[DFT-HSE06] SrMgSiO4 in Pnma, No. 62: computed band gap = 6.03 eV
[DFT-HSE06] Si5O4Se6 in I-4, No. 82: computed band gap = 3.69 eV
[r2SCAN+rVV10] Sn2Se3S in Pmmn, No. 59: computed band gap = 0.58 eV
[G0W0 with spin-orbit coupling] Sr23SiO24 in Cm, No. 8: computed band gap = 3.14 eV